DFT results

Task: estimate the r2SCAN meta-GGA result for a Ga atom (bonded to 4 O; 3.13 Å from the defect) at an O vacancy holding one H (charge -1; as H on metal; the missing O was bonded to 3 Ga; nearest metals Ga at 1.3 Å, Ga at 1.8 Å, Ga at 2.5 Å, Ga at 3.0 Å and Ga at 3.1 Å) in amorphous Ga2O3 (remark: not checked against measurements; a learned potential made the glass; metals trap two of the electrons, and in HSE06 such forms are almost never as stable as charge +1; without the cell's charged background, about 0.2 eV higher per unit of positive charge; with the core hole its sign may differ).
Answer: Ga 1s XPS binding energy shift (initial-state approximation) referenced to the mean of all Ga sites in the defect-free film -0.06 eV and change in the atom's initial-state Ga 1s binding energy on introducing the defect -0.34 eV

Q: What does r2SCAN meta-GGA give for a Ga atom (bonded to 5 O; 3.76 Å from the defect) at interstitial H (charge +1; as a hydroxyl; nearest metals Ga at 2.4 Å, In at 2.6 Å, In at 2.6 Å, In at 2.9 Å and In at 3.2 Å) in a-InGaO (In:Ga = 1:1) (remark: not checked against measurements; a learned potential made the glass; without the cell's charged background, about 0.2 eV higher per unit of positive charge; with the core hole its sign may differ)?
A: The Ga 1s XPS binding energy shift (initial-state approximation) referenced to the mean of all Ga sites in the defect-free film is 0.39 eV and the change in the atom's initial-state Ga 1s binding energy on introducing the defect is -0.01 eV.

Q: What does r2SCAN meta-GGA give for a Ga atom (bonded to 6 O; 3.92 Å from the defect) at an O vacancy (charge 0; the missing O was bonded to 3 In and 1 Ga; nearest metals In at 1.7 Å, In at 2.2 Å, Ga at 2.2 Å, In at 2.3 Å and Ga at 3.5 Å) in amorphous InGaZnO4 (remark: not checked against measurements; a learned potential made the glass; it may ionize in a larger cell; with the core hole its sign may differ)?
A: The Ga 1s XPS binding energy shift (initial-state approximation) referenced to the mean of all Ga sites in the defect-free film is -0.17 eV and the change in the atom's initial-state Ga 1s binding energy on introducing the defect is 0.28 eV.

Task: estimate the r2SCAN meta-GGA result for a Ga atom (with a share of the trapped electrons; neighbours O at 1.88, 1.90 and 1.91 Å; nearest metal Zn at 2.68 Å; 1.43 Å from the defect) at an O vacancy (charge 0; the missing O was bonded to 1 Ga and 3 Zn; nearest metals Ga at 1.4 Å, Zn at 1.7 Å, Zn at 2.0 Å, Zn at 2.2 Å and In at 2.9 Å) in a-In–Ga–Zn–O with cation ratio In:Ga:Zn = 1:1:2 (remark: not checked against measurements; a learned potential made the glass; with the core hole its sign may differ).
Answer: Ga 1s XPS binding energy shift (initial-state approximation) referenced to the mean of all Ga sites in the defect-free film 0.11 eV and change in the atom's initial-state Ga 1s binding energy on introducing the defect 0.16 eV

Q: What does r2SCAN meta-GGA give for a Ga atom (bonded to 5 O; 3.49 Å from the defect) at an O vacancy holding one H (charge -1; as H on metal; the missing O was bonded to 1 In and 2 Ga; nearest metals Ga at 1.4 Å, In at 1.9 Å, Ga at 2.1 Å, In at 3.4 Å and Ga at 3.5 Å) in a-In–Ga–Zn–O with cation ratio In:Ga:Zn = 1:4:1 (remark: not checked against measurements; a learned potential made the glass; metals trap two of the electrons, and in HSE06 such forms are almost never as stable as charge +1; without the cell's charged background, about 0.2 eV higher per unit of positive charge; with the core hole its sign may differ)?
A: The Ga 1s XPS binding energy shift (initial-state approximation) referenced to the mean of all Ga sites in the defect-free film is -0.74 eV and the change in the atom's initial-state Ga 1s binding energy on introducing the defect is -0.26 eV.

Q: What does r2SCAN meta-GGA give for a Ga atom (bonded to 5 O; to 4 O without the defect; 2.83 Å from the defect) at interstitial H (charge -1; as a hydroxyl; nearest metals Zn at 2.4 Å, Zn at 2.5 Å, Zn at 2.6 Å, Zn at 2.8 Å and Ga at 2.8 Å) in a-GaZnO (Ga:Zn = 2:1) (remark: not checked against measurements; a learned potential made the glass; metals trap two of the electrons, and in HSE06 such forms are almost never as stable as charge +1; includes a lasting rearrangement of the glass; without the cell's charged background, about 0.2 eV higher per unit of positive charge; with the core hole its sign may differ)?
A: The Ga 1s XPS binding energy shift (initial-state approximation) referenced to the mean of all Ga sites in the defect-free film is 0.19 eV and the change in the atom's initial-state Ga 1s binding energy on introducing the defect is 0.37 eV.

Q: What does r2SCAN meta-GGA give for a Ga atom (bonded to 4 O; 3.58 Å from the defect) at interstitial H (charge +1; as a hydroxyl; nearest metals Zn at 2.5 Å, In at 2.7 Å, Zn at 2.8 Å, Ga at 3.0 Å and Zn at 3.0 Å) in a-In–Ga–Zn–O with cation ratio In:Ga:Zn = 1:3:2 (remark: not checked against measurements; a learned potential made the glass; without the cell's charged background, about 0.2 eV higher per unit of positive charge; with the core hole its sign may differ)?
A: The Ga 1s XPS binding energy shift (initial-state approximation) referenced to the mean of all Ga sites in the defect-free film is -0.20 eV and the change in the atom's initial-state Ga 1s binding energy on introducing the defect is 0.01 eV.

Task: estimate the r2SCAN meta-GGA result for a Ga atom (bonded to 5 O; to 4 O without the defect; 2.66 Å from the defect) at interstitial H (charge -1; as a hydroxyl; nearest metals Zn at 2.3 Å, Zn at 2.4 Å, Ga at 2.7 Å, Zn at 2.7 Å and Ga at 2.7 Å) in amorphous In-Ga-Zn oxide (In:Ga:Zn = 2:2:1) (remark: not checked against measurements; a learned potential made the glass; the structure isn't a minimum in HSE06; metals trap two of the electrons, and in HSE06 such forms are almost never as stable as charge +1; without the cell's charged background, about 0.2 eV higher per unit of positive charge; with the core hole its sign may differ).
Answer: Ga 1s XPS binding energy shift (initial-state approximation) referenced to the mean of all Ga sites in the defect-free film -0.21 eV and change in the atom's initial-state Ga 1s binding energy on introducing the defect -0.29 eV

Task: estimate the r2SCAN meta-GGA result for a Ga atom (bonded to 4 O; 3.96 Å from the defect) at an O vacancy holding one H (charge +1; as H on metal; the missing O was bonded to 3 Ga; nearest metals Ga at 1.8 Å, Ga at 1.8 Å, Ga at 2.2 Å, Ga at 3.5 Å and Ga at 3.9 Å) in a-InGaO (In:Ga = 1:5) (remark: not checked against measurements; a learned potential made the glass; without the cell's charged background, about 0.2 eV higher per unit of positive charge; with the core hole its sign may differ).
Answer: Ga 1s XPS binding energy shift (initial-state approximation) referenced to the mean of all Ga sites in the defect-free film -0.03 eV and change in the atom's initial-state Ga 1s binding energy on introducing the defect 0.08 eV

Q: What does r2SCAN meta-GGA give for a Ga atom (bonded to 5 O; 3.65 Å from the defect) at an O vacancy holding one H (charge -1; as H on metal; the missing O was bonded to 1 In, 2 Ga and 1 Zn; nearest metals Ga at 1.6 Å, In at 1.8 Å, Ga at 2.1 Å, Zn at 2.6 Å and Zn at 3.6 Å) in a-In–Ga–Zn–O with cation ratio In:Ga:Zn = 1:2:1 (remark: not checked against measurements; a learned potential made the glass; metals trap two of the electrons, and in HSE06 such forms are almost never as stable as charge +1; without the cell's charged background, about 0.2 eV higher per unit of positive charge; with the core hole its sign may differ)?
A: The Ga 1s XPS binding energy shift (initial-state approximation) referenced to the mean of all Ga sites in the defect-free film is -0.39 eV and the change in the atom's initial-state Ga 1s binding energy on introducing the defect is -0.18 eV.

Task: estimate the r2SCAN meta-GGA result for a Ga atom (bonded to 5 O; 2.84 Å from the defect) at interstitial H (charge +1; as a hydroxyl; nearest metals In at 2.5 Å, In at 2.7 Å, In at 2.7 Å, Ga at 2.8 Å and Ga at 2.9 Å) in a-InGaO (In:Ga = 3:1) (remark: not checked against measurements; a learned potential made the glass; includes a lasting rearrangement of the glass; without the cell's charged background, about 0.2 eV higher per unit of positive charge; with the core hole its sign may differ).
Answer: Ga 1s XPS binding energy shift (initial-state approximation) referenced to the mean of all Ga sites in the defect-free film -0.02 eV and change in the atom's initial-state Ga 1s binding energy on introducing the defect 0.19 eV

Q: What does r2SCAN meta-GGA give for a Ga atom (bonded to 5 O; 2.84 Å from the defect) at interstitial H (charge -1; as a hydroxyl; nearest metals In at 2.4 Å, In at 2.5 Å, In at 2.6 Å, Ga at 2.8 Å and In at 3.1 Å) in a-InGaO (In:Ga = 2:1) (remark: not checked against measurements; a learned potential made the glass; the structure isn't a minimum in HSE06; it may ionize in a larger cell; metals trap two of the electrons, and in HSE06 such forms are almost never as stable as charge +1; without the cell's charged background, about 0.2 eV higher per unit of positive charge; with the core hole its sign may differ)?
A: The Ga 1s XPS binding energy shift (initial-state approximation) referenced to the mean of all Ga sites in the defect-free film is -0.21 eV and the change in the atom's initial-state Ga 1s binding energy on introducing the defect is -0.01 eV.